Calculated properties

transition-state theory on optB88-vdW//r2SCAN+rVV10 predicts that the reaction O-H* + SiH2(NEt2)2 → O-SiH2(NEt2)* + HNEt2 (SiH2(NEt2)2 = bis(diethylamino)silane) on methylated a-SiO$_2$ (SiOCH model) with 2.8 Si-CH$_3$ and 1.4 OH per nm² (1.45 nm² surface unit cell, gas-phase pressure of 10 Pa) (remark: r2SCAN+rVV10 missed its lab check on sticking probabilities; a higher saddle may lie on the way; one patch of a glass that a learned potential made; the slab may have a lower form) has a Arrhenius activation energy of the reaction from the adsorbed state (250 °C) of 0.45 eV, a log10 of the rate constant of the reaction from the adsorbed state in s⁻¹ (250 °C) of 7.7, a log10 of the reverse rate constant in s⁻¹ (250 °C) of 7.9 and a log10 of the reaction probability per collision (250 °C) of -0.5.